First-principles data

At the DD-r²SCAN level, a C(O) center in hafnia (#29) (in its lowest form at each charge) (remark: not checked against measurements) shows a (+/-) charge transition level above the VBM of 3.44 eV, a pressure coefficient of ε(+1/-1) − EV of 6 meV/GPa and a linear pressure coefficient of E_CBM − ε(+1/-1) of 6 meV/GPa.
At the r²SCAN-D4//ωB97X-D3(BJ) level, the gas-phase ion-pair formation e⁻ + SbMe → Sb⁺ + CH3⁻ + e⁻ (remark: not checked against measurements; an atom's spin-orbit lowering may be too small) shows a thermochemical reaction threshold ΔE(0 K) of 10.99 eV.
At the LAK on r²SCAN geometries level, an O atom (bonded to 1 In, 1 Ga and 1 Zn; 2.75 Å from the defect) at an O vacancy holding one H (charge -1; as H on metal; the missing O was bonded to 1 Ga and 2 Zn; nearest metals Zn at 1.9 Å, Ga at 2.0 Å, Zn at 2.1 Å, Ga at 2.6 Å and Zn at 2.9 Å) in a-InGaZnO4 (remark: such values missed their lab check; a learned potential made the glass; metals trap two of the electrons, and in HSE06 such forms are almost never as stable as charge +1; includes a lasting rearrangement of the glass) shows a ¹⁷O quadrupolar coupling constant C_Q of 3.19 MHz.
According to DD-PBE0, amorphous In-Zn-O (In:Zn = 5:1) containing one interstitial O2 molecule (at a site beside a void where it rests at charge 0 as a triplet O2 molecule, with O bonded to no metal, and O bonded to In at 2.46 Å) (remark: a learned potential made the glass; not checked against measurements, and a related check on crystals missed; one site in one model) has an effective two-electron correlation energy (U_eff) of 0.58 eV.
At the B2GP-PLYP-D3(BJ)//ωB97X-D3(BJ) level, gaseous InMe(hfac)⁻ (singlet, anion of: (hexafluoroacetylacetonato)(methyl)indium) shows a singlet–triplet electronic energy gap (ET − ES) of 0.70 eV.
According to r²SCAN on HSE06 geometries, interstitial N in β-Ga2O3 (C2/m) (charge +1, spin 1, about Cs symmetry, nucleus: Ga with 5 O at 1.91 to 2.09 Å and 1 N at 2.04 Å, 2.04 Å from the atom with the most spin, mean of 2 alike) (remark: the sign means little, as η is near 1) has an e²qQ/h for ⁶⁹Ga of 9.39 MHz.
At the r²SCAN+rVV10//rev-vdW-DF2 level, the reaction NH3* + F* → NH2* + HF* on Rh(111) precovered with 6.0 N per nm² (1.01 nm² cell) (remark: the same calculation in rev-vdW-DF2 missed its lab check on clean surfaces' barriers; the layer has a lower arrangement that the search missed; a lower minimum lies just before the saddle; the slab's lower magnetic state isn't used) shows an activation barrier with respect to the separately adsorbed reactants of 0.97 eV.
According to r²SCAN+rVV10, the reaction Mo(PhEt)(PhEt·H)* + H2 → Mo(PhEt·H)(H2)* + PhEt (with the co-reactant's H-H bond parted) on amorphous SiO2 with 4.1 OH per nm², carrying the product of O-H* + Mo(PhEt)2 → O-Mo(PhEt)(PhEt·H)* (1.45 nm² cell) (remark: not checked against measurements; a lower path may exist; one patch of a glass that a learned potential made; the precursor's own reaction is doubtful; the slab has a lower form) has an Ea from the adsorbed state of 1.07 eV and a transition-state energy referenced to the reactants at infinite separation of 0.99 eV.
According to HSE, a Ti(Si) center in hafnon (hafnium silicate) (with the pure elements as reservoirs) (remark: a hybrid suits this metal reservoir poorly; not checked against measurements) has a defect formation energy E^f for a mid-gap Fermi level of 0.12 eV, a stable charge state q at midgap EF of 0.00 e, an E_f(q = +2, EF = E_VBM) of -0.11 eV, an E_f(q = 0, EF = E_VBM) of 0.12 eV, an E_f(q = -1, EF = E_VBM) of 5.71 eV and an E_f(q = -2, EF = E_VBM) of 12.78 eV.
At the rev-vdW-DF2 level, CHNH2 adsorbed on Si-terminated C49-TiSi2(021) (axes a < c < b) (remark: this method missed its lab check) shows a formation energy referenced to gas-phase CH4, NH3 and H2 of 0.87 eV.
According to HSE06 on r²SCAN+rVV10 geometries, Hf0.5Zr0.5O2 (polar orthorhombic, No. 29) doped with V on 6.25% of cation sites and N on 3.12% of anion sites (stress-free, one quasi-random Hf15Zr15V2O62N2 cell, uniform polarization reversal with the polar and spacer layers swapping roles) (remark: another path to the same state is lower) has a calculated Eg (at the transition state) of 4.00 eV.
At the rev-vdW-DF2 level, WBr/W(110) (remark: this method missed its lab check; some starts fell apart, so it may be short-lived) shows an energy of formation from W(s), HBr(g) and H2(g) of -0.73 eV.
According to RPBE on rescaled rev-vdW-DF2 geometries, P in place of one Mo atom 4.4 Å below the Mo(110) surface (remark: the same calculation in rev-vdW-DF2 missed its lab check on pure metals) has a reaction energy of P-for-Mo substitution by PH3 gas, with 3/2 H2(g) and solid Mo as by-products of 0.29 eV.
At the GGA-PBEsol level, the 180° wall between polar domains on the (11-20) plane of wurtzite ZnS (the armchair inversion boundary, at -2% biaxial strain across the polar axis) (remark: not checked against measurements) shows a domain wall formation energy (DWE) of 214.5 mJ/m², a Peierls barrier of the domain wall per unit area of 160.4 mJ/m² and a polarisation difference between the two domains separated by the wall of 136.3 μC/cm2.
According to scalar-relativistic ωB97M-V, the isolated neutral Ar–Nb diatomic system (lowest electronic state found, relative to the separate atoms) (remark: not checked against measurements) has an E_int at R = 0.6 Å of 785.8 eV, an E_int at R = 0.7 Å of 487.9 eV, an E_int at R = 0.8 Å of 310.5 eV, an E_int at R = 0.9 Å of 197.9 eV, an E_int at R = 1 Å of 128.3 eV and an E_int at R = 1.1 Å of 85.91 eV.
At the B2GP-PLYP-D3(BJ)//ωB97X-D3(BJ) level, the gas-phase dissociative ionization e⁻ + Ta(OMe)2 → Ta(OMe) + OCH3⁺ (rearranged) + 2 e⁻ (remark: not checked against measurements; a ground state's spin is unsure; spin-contaminated) shows a thermochemical reaction threshold ΔE(0 K) of 12.84 eV.
At the ωB97M-V//r²SCAN+rVV10 level, the reaction N-H* + Hf(NMe2)4 → N-Hf(NMe2)3* + HNMe2 (Hf(NMe2)4 = tetrakis(dimethylamido)hafnium) at a full inhibitor layer of 2,2,6,6-tetramethyl-3,5-heptanedione (enol) (bound by Hthd + NH2* → C11H19O2* + NH3; 1.7 per nm²), less one molecule per cell, on amorphous Si3N4 film surface with NH2 and NH site densities of 4.3 and 4.3 nm⁻², respectively (1.16 nm² cell) (remark: not checked against measurements; its edge-sharing tetrahedra may be unusually reactive; one patch of a glass that a learned potential made; the reference layer relaxed to a lower form; the slab has a lower form) shows a transition-state energy referenced to the reactants at infinite separation of -0.14 eV, an Ea from the adsorbed state of 1.04 eV, an ETS(inhibited) − ETS(uninhibited), each at its best site of 0.85 eV, a ΔE, separated reactants → adsorbed products of -1.19 eV and a reaction energy from the separated reactants to the separated products of -0.58 eV.
According to a collision-limit estimate on ωB97M(2)//PBE0-D3(BJ) with Lindemann falloff, the gas-phase reaction CH3CHNH → CH3CHN + H (remark: not checked against measurements) has a lg(k_upper / s⁻¹) at 300 °C, 100 Pa of N2 of -17.5.
At the r²SCAN level, interstitial H diffusion in tantalum diboride (#191) (at the highest saddle for diffusion in three dimensions, H next to 2 B) (remark: the real crystal is probably full of vacancies, unlike this ideal one; rough, from a coarse k-mesh) shows a relaxation volume ΔV_rel of 4.8 Å³.
According to HSE06 on r²SCAN geometries, an O atom (bonded to 1 Ga and 2 Zn; 2.81 Å from the defect) at interstitial H (charge -1; as H on metal; nearest metals Ga at 1.7 Å, Zn at 1.8 Å, Ga at 2.2 Å, Ga at 2.6 Å and In at 3.5 Å) in a-In–Ga–Zn–O with cation ratio In:Ga:Zn = 1:3:6 (remark: such values missed their lab check; a learned potential made the glass; usually not the lowest form at this charge) has a ¹⁷O quadrupolar coupling constant C_Q of 4.53 MHz.
At the HSE06 on r²SCAN geometries level, an O atom (bonded to 2 In and 2 Zn; 3.16 Å from the defect) at an O vacancy (charge 0; the missing O was bonded to 3 In and 1 Zn; nearest metals Zn at 1.5 Å, In at 2.0 Å, In at 2.4 Å, In at 2.7 Å and In at 3.4 Å) in amorphous In-Ga-Zn oxide (In:Ga:Zn = 3:1:2) (remark: such values missed their lab check; a learned potential made the glass; includes a lasting rearrangement of the glass) shows a ¹⁷O quadrupolar coupling constant C_Q of 1.14 MHz.
At the BEEF-vdW on rev-vdW-DF2 geometries level, an ordered monolayer of the alkyne C10H18 (R-C≡CH → RCC* + ½ H2, R = octyl) on bare Co(0001) (5.44 molecules per nm², 2 per cell) (remark: not checked against measurements; uncertain by about 0.2 μB) shows a Δμ_spin of the ferromagnetic slab (coated − uncoated) of -1.0 μB per molecule.
At the HISS level, an N dangling bond (backed by two Ga and one Al) with S in place of the N near the interface of Al2O3 on Al0.25Ga0.75N(0001) (1.3 Å into the Al0.25Ga0.75N from interface 2, the N face, (000-1), of Al0.25Ga0.75N against Al2O3) (remark: one site in one model; shallow levels aren't counted) shows a charge state stable throughout the band gap of Al0.25Ga0.75N of 0.00 e.
According to HSE06 on r²SCAN geometries, C substituting for Si at the 90° Shockley partial in silicon (#227) (Burgers vector 1/6⟨112⟩, line along ⟨110⟩, glide plane (111), core structure: glide set, with the double-period reconstruction, one defect per 15.4 Å of line) (remark: the same calculation in r2SCAN missed its lab check) has a segregation energy to the dislocation for charge state 0, sign chosen so that positive means attraction of 0.93 eV.
At the PBE0-D3(BJ) level, the gas-phase reaction BBr3(NMe3) → BBr3 + NMe3 (remark: this method missed its lab check) shows a BDE at 298 K of 134.8 kJ/mol and a ΔrS(298 K, 1 bar) of 185 J/(mol K).
According to LDA on r²SCAN+rVV10 geometries, the 180° wall between polar domains on the (11-20) plane of wurtzite CdSe (the armchair inversion boundary) (remark: not checked against measurements) has a domain wall formation energy (DWE) of 129.3 mJ/m² and a Peierls barrier of the domain wall per unit area of 108.0 mJ/m².
According to transition-state theory on r²SCAN+rVV10, the reaction Si-C + NH3 → Si-NH2 + H-C of one molecule with one Si-C bond in amorphous SiBCN with 8% H (modelled as Si28B24N54C8H10) (at one 1.88 Å bond picked as typical, with the attacked Si bonded to 3 N and 1 C, and the leaving C to 1 B and 3 Si at angles of 77°, 99° and 115° to the bond) (remark: not checked against measurements; the glass is a bond-switching model; other bonds change too; this glass's gap and easiest reactions may be those of defects; the highest of 2 saddles; the H passes by way of another atom; a higher saddle may lie on the way; the search may have missed a lower form; counted from a lower form of the glass; no tunnelling or back reaction) has a base-10 logarithm of the per-bond reaction rate in s⁻¹ under equilibrium with the gas phase (p = 1 bar, T = 400 °C) of -17.3 and a base-10 logarithm of the per-bond reaction rate in s⁻¹ under equilibrium with the gas phase (p = 1 bar, T = 900 °C) of -7.9.
At the ωB97M-V//ωB97X-D3(BJ) level, the gas-phase dissociative electron attachment e⁻ + Mn(EtCp) → Mn + EtCp⁻ (remark: not checked against measurements; unsure, as CCSD(T) disagrees) shows a thermochemical reaction threshold ΔE(0 K) of 0.42 eV.
According to B3LYP-D4/C-PCM with no outer waters, [Au(OH)3(H2O)] (solvent: water) (square planar, singlet) has a highest vibrational wavenumber in the harmonic approximation of 3772 cm^-1.
At the r²SCAN level, an In atom (bonded to 6 O; 3.13 Å from the defect) at interstitial H (charge -1; as H on metal; nearest metals In at 1.9 Å, In at 2.0 Å, Ga at 3.0 Å, In at 3.1 Å and In at 3.4 Å) in amorphous In-Ga oxide (In:Ga = 3:1) (remark: such values missed their lab check, which had only other elements; a learned potential made the glass; usually not the lowest form at this charge; includes a lasting rearrangement of the glass) shows a ¹¹⁵In quadrupolar coupling constant C_Q of -123 MHz and an asymmetry parameter η of the electric field gradient tensor of 0.44.
At the scalar-relativistic PBE0 level, the isolated neutral Fe–Kr diatomic system (lowest electronic state found, relative to the separate atoms) (remark: not checked against measurements) shows an E_int at R = 0.25 Å of 9658.4 eV, an E_int at R = 0.3 Å of 6375.5 eV, an E_int at R = 0.35 Å of 4277.9 eV, an E_int at R = 0.4 Å of 2920.6 eV, an E_int at R = 0.45 Å of 2073.2 eV and an E_int at R = 0.5 Å of 1522.3 eV.
At the r²SCAN with half a core hole level, an O atom (of a hydroxyl; neighbours Zn at 2.09 Å (which has 5 O), In at 2.18 Å (6 O), In at 2.34 Å (6 O); H at 0.994 Å; 0.99 Å from the defect) at interstitial H (charge +1; as a hydroxyl; nearest metals Zn at 2.3 Å, In at 2.6 Å, In at 2.6 Å, Zn at 2.6 Å and In at 3.0 Å) in a-In–Ga–Zn–O with cation ratio In:Ga:Zn = 4:2:3 (1 eV broadening, energy scale calibrated to ZnO's measured peak) (remark: such values missed their lab check; a learned potential made the glass; the structure isn't a minimum in HSE06; includes a lasting rearrangement of the glass) shows an O K-edge onset energy (σ = 0.25 Mb) of 533.30 eV, an O K-edge XAS centroid (528–548 eV) of 539.95 eV, a position of the 1st of 2 absorption peaks at the O K edge of 535.5 eV and an E_peak (O K-edge XAS, 2nd of 2 peaks) of 540.3 eV.